Formula	Symmetry	System	Functional	Remark	Surface formation energy [J m-2]
HfIrCuAl	F-43m	(110) surface, 11.0 Å film	r2SCAN+SOC	-	1.81
tetragonal MoPt2Ag (110) surface	No. 123	3.9 Å slab	HISS+SOC	doubtful: it includes the strain energy of another functional's geometry	2.14
BeGeN2	I-42d	(110) surface, 8.9 Å film	r2SCAN+SOC	doubtful: it includes the strain energy of another functional's geometry	2.33
VGaO2	R-3m	(11-20) surface, 6.9 Å film	DFT-PBEsol	-	1.24